Calculated properties

With HSE06 hybrid DFT, we obtain for La2YScSe6 (P21/c) a theoretical least direct gap of 2.49 eV and a theoretical band gap with spin-orbit coupling of 2.40 eV.
Calculations on Sc₈As₃PSe₃ (R3̄m, no. 166) with r2SCAN meta-GGA yield an interband ε2 (3 eV) of 11 and an interband ε2 (5 eV) of 8.1.
Calculations on lithium iron chloride (Li₂Fe₂Cl₇) (C2/m, no. 12) with r²SCAN+U+rVV10 yield an electron effective mass of 3.30 m_e.
With r²SCAN+U, we obtain for nickel palladium iridium oxide (NiPdIrO₆) (P3̄1c, no. 163) a nearest neighbours (Ir–O) of 1.93 Å, a nearest neighbours (Pd–O) of 1.99 Å and a nearest neighbours (Ni–O) of 2.08 Å.